monoclinic Ga$_6$N$_5$Sb [Pm] by HSE06 → D(E) averaged from about 0.4 eV below to about 0.4 eV above E$_F$ 0.086 states/eV per atom
tetragonal Ir$_2$RhPt [P4/mmm], neutral Pt-on-Rh antisite ($\mathrm{Pt_{Rh}}$), 32-atom supercell by BEEF-vdW → D(E) averaged from about 0.4 eV below to about 0.4 eV above E$_F$ 1.343 states/eV per atom
orthorhombic Hf$_2$TaTiV$_4$Ge$_4$ [Amm2] by PBEsol (remark: doubtful: the average over energy may be far from the value at the Fermi level itself, and can even change the other way) → D(E) averaged from about 0.4 eV below to about 0.4 eV above E$_F$ 0.489 states/eV per atom
YRuP [P-62m] by PBEsol → D(E) averaged from about 0.4 eV below to about 0.4 eV above E$_F$ 0.340 states/eV per atom
monoclinic Au$_6$Ag$_{15}$Zn$_{10}$Ni$_2$ [Cm], closely spaced dopants by HSE06 → D(E) averaged from about 0.4 eV below to about 0.4 eV above E$_F$ 0.259 states/eV per atom
orthorhombic Ag$_2$PO$_4$ [Fddd], S at the P position ($\mathrm{S_{P}}$), sublattice concentration 1/6 by HSE06 → D(E) averaged from about 0.4 eV below to about 0.4 eV above E$_F$ 0.257 states/eV per atom
cubic Nb$_2$MoRu [Fm$\bar{3}$m], neutral N interstitial ($\mathrm{N_{i}}$), 32-atom supercell by HSE06 → D(E) averaged from about 0.4 eV below to about 0.4 eV above E$_F$ 0.281 states/eV per atom
hexagonal CrB$_2$ [P6$_3$/mmc] by r2SCAN → D(E) averaged from about 0.4 eV below to about 0.4 eV above E$_F$ 0.354 states/eV per atom
Pt2Cu2Al [R-3m] by rev-vdW-DF2 → D(E) averaged from about 0.4 eV below to about 0.4 eV above E$_F$ 0.597 states/eV per atom
hexagonal Y$_3$Sc$_2$Sb$_3$ [P6$_3$/mcm], La at the Y position ($\mathrm{La_{Y}}$), with 8.33% lanthanum by OFR2 → D(E) averaged from about 0.4 eV below to about 0.4 eV above E$_F$ 0.828 states/eV per atom
rhombohedral Ti$_8$C$_5$ [R$\bar{3}$m] by r2SCAN → D(E) averaged from about 0.4 eV below to about 0.4 eV above E$_F$ 0.471 states/eV per atom
Nb3Ti3Ge2Si [P-62m] by MS-B86bl → D(E) averaged from about 0.4 eV below to about 0.4 eV above E$_F$ 0.767 states/eV per atom
tetragonal Ti$_4$MnIr [P4/mmm], Ag at the Ir position ($\mathrm{Ag_{Ir}}$), sublattice concentration 1/4 by r2SCAN → D(E) averaged from about 0.4 eV below to about 0.4 eV above E$_F$ 1.046 states/eV per atom, degree of spin polarisation around E$_F$ -25.33 %, maximum atom-resolved spin moment 1.910 μ_B
Nb3Rh [Pm-3n] by r2SCAN+rVV10 → D(E) averaged from about 0.4 eV below to about 0.4 eV above E$_F$ 0.816 states/eV per atom
Ca2Y3S6 [C2/m], Cl substituting for S (site 2 of 2), 1 in 18 by r2SCAN → D(E) averaged from about 0.4 eV below to about 0.4 eV above E$_F$ 0.293 states/eV per atom
monoclinic CoAu$_5$In$_2$ [Pm] by HISS → D(E) averaged from about 0.4 eV below to about 0.4 eV above E$_F$ 0.237 states/eV per atom, degree of spin polarisation around E$_F$ -0.19 %, maximum atom-resolved spin moment 1.977 μ_B